First-principles data

Crystal, System, Method, Bader charge of the reacting Sb atom at the transition state [e], Bader charge of the reacting Ga atom at the transition state [e], Bader charge of the reacting P atom at the transition state [e], Bader charge of the reacting H atom at the transition state [e]
clean GaAs (110) facet, "reaction PH3(g) → PH2* + H* (dissociative adsorption; PH2 goes to the Ga atom and H to the Sb atom) at two bonded surface atoms (bare Ga and bare Sb), 1.35 nm² cell", r2SCAN+rVV10, -0.18, 0.73, 0.84, -0.20